Simulation summary

Compound; Case; Method; Result
otherwise hydrogen-covered silicon (111) surface; reaction SiCl4(g) → SiCl3* + Cl* (dissociative adsorption) at two neighbouring top atoms (bare Si and bare Si), 1.15 nm² cell; r2SCAN+rVV10; "difference in zero-point energy between the transition state and the adsorbed state -0.02 eV; zero-point energy correction to the transition-state energy relative to the separated reactants -0.01 eV; ZPE correction to the adsorption energy of the unreacted adsorbed state 0.01 eV; difference in zero-point energy between the product and the separated reactants (product minus reactants) 0.03 eV"
F/α-cristobalite SiO2(101) at a coverage of 4.9 nm⁻²; "etch step (*O)SiF3 + CHF3(g) → *OCHF2 + SiF4(g) (CHF3 breaking the last Si-O back bond; once the site has reacted with 2 HF), 1.63 nm² cell"; r2SCAN+rVV10; "change in zero-point energy from the adsorbed reactant to the transition state -0.05 eV; ZPE correction to the transition-state energy relative to the separated reactants -0.03 eV; zero-point energy correction to the adsorption energy prior to reaction 0.02 eV; zero-point correction ΔE_ZPE to the energy of reaction from isolated reactants to isolated products 0.00 eV"